Computed values

When AlP (zincblende, F-43m) is measured, the refractive index is 3 (at 500 nm). At the HSE06+BSE level, wurtzite AlP shows a 589 nm refractive index with excitonic contributions included of 3.117.
At the HSE06+BSE level, LuGa$_2$N$_3$ in Imm2 (on the lattice of LuAl2N3) shows a 589 nm refractive index with excitonic contributions included of 2.534.
In the lab, unstrained CaAl2O4 (P21/c) shows a refractive index of 1.643 (at 589 nm). At the HSE06+BSE level, CaAl$_2$O$_4$ in P2$_1$/m (+1.2% uniaxial strain along [100]) shows a 589 nm refractive index with excitonic contributions included of 1.846.
Experiment gives unstrained BN (zincblende, F-43m) a refractive index of 2.1. According to G0W0+BSE, w-BN in P6$_3$mc (-3% uniaxial strain along [11-20]) has a 589 nm refractive index with excitonic contributions included of 2.185.
As measured, unstrained ZnO (wurtzite, P63mc) has a refractive index of 2 (300 K). According to HSE06+BSE, rock-salt ZnO (+1.8% shear strain between [110] and [001]) has a 589 nm refractive index with excitonic contributions included of 2.229.
At the HSE06+BSE level, Ba$_3$In$_3$Ge$_2$SbO$_{14}$ in P321 shows a 589 nm refractive index with excitonic contributions included of 1.956.
According to HSE06+BSE, CsLiSe in P$\bar{6}$m2 has a 589 nm refractive index with excitonic contributions included of 2.322.
According to HSE06+BSE, GaAlN$_2$ in R$\bar{3}$m has a 589 nm refractive index with excitonic contributions included of 2.443.